Simulation summary

one-shot HSE06 on r2SCAN+rVV10 orbitals and geometries run on m-ZrO₂ (1̄11) slab in vacuum (P21/c, 5 cation layers), NH groups replacing surface oxygen one for one, 4 per 44 Å² on each face (remark: this method missed its lab check; sensitive to the arrangement of H; the k-mesh can miss a band edge) finished: ionization energy (IE) from the bulk VBM to the mean vacuum level of the two faces = 6.18 eV
one-shot HSE06 on r2SCAN+rVV10 orbitals and geometries run on a free-standing (011) film of 8 cation layers cut from monoclinic (P21/c) Hf0.5Zr0.5O2, Hf and Zr in alternate planes, at -1.5% biaxial strain, bare (remark: this method missed its lab check; the k-mesh can miss a band edge) finished: ionization energy from the bulk VBM at the surface with the higher vacuum level = 8.09 eV, ionisation energy from the bulk band edge (face with the lower vacuum level) = 7.96 eV
r2SCAN+rVV10 run on free-standing slab model of the (010) surface of polar orthorhombic Pmn2_1 HfO₂ containing 4 cation layers, indexed with a = 3.4 Å, b = 5.1 Å, c = 3.8 Å, no adsorbates (remark: the same calculation in HSE06 missed its lab check; the k-mesh can miss a band edge) finished: ionization energy (IE) from the bulk VBM to the mean vacuum level of the two faces = 8.41 eV